Calculated properties

When Fr2MnCl4 (space group I4/mmm) is calculated with GAM, the largest atomic spin magnetic moment is 4.510 μ_B.
We ran r²SCAN+rVV10 on triclinic AuFeF<sub>6</sub> (space group P-1, triclinic) and found that its largest atomic spin magnetic moment is 4.164 μ_B.
We ran DFT-LDA on a sheet of MnCoTe2 (space group P-4m2) (3 layers) (remark: doubtful: the cells may be in different spin or electronic states, so their differences needn't come from the stated change) and found that its largest atomic spin magnetic moment is 2.623 μ_B.
We ran r²SCAN on monoclinic Rb<sub>2</sub>IrO<sub>2</sub>F<sub>4</sub> (110) (space group C2/m, monoclinic) (20.7 Å film) and found that its largest atomic spin magnetic moment is 0.360 μ_B.